First-principles data

r²SCAN+rVV10 predicts that neutral Va_{Se} in SnCaSe2 in I4_1/amd (selenium-rich environment) has a defect formation energy of 3.5 eV.
r²SCAN+rVV10 predicts that a neutral Ag vacancy in AgCuInGaTe4 in I-4 (Ag-rich) has a defect formation energy of 0.3 eV.